Within LAK on r²SCAN geometries, Ce_Zn-doped MgZnO<sub>2</sub> (Pmc21) at 6.25% site fraction, 1.3×10²¹ Ce/cm³ (long-range-ordered alloy, regularly spaced neutral dopants, constrained to the pristine r2SCAN cell, no SO coupling) (remark: not checked against measurements) is found to have a band velocity relative to the undoped band's (corrected for the array's band folding, at the Fermi surface) of 0.92, a spectral weight kept by the unfolded band (at the Fermi surface) of 84 %, a share of the band on Ce (at the Fermi surface) of 13 % and a share of the band on the replaced atom before doping (at the Fermi surface) of 2.0 %.